Calculations on a surface Ta atom (bonded to H and 3 N, and to C and Si of the adsorbate; 0.1 Å above the adsorbate-free surface's top heavy atom) beside reacted SiMe2(NMe2)2 (split into C4H12NSi (on Ta) and C2H6N (on Ta)) on bare θ-TaN(0001), ending in Ta (coverage 1.12 per nm²) with r2SCAN on r2SCAN+rVV10 geometries (remark: the surface is metastable, as it has a lower form; other products may be lower) yield a Bader effective charge of tantalum in the ground state of 0.89 e and a Bader charge on Ta in the core-hole state, including the charge of the hole of 0.25 e.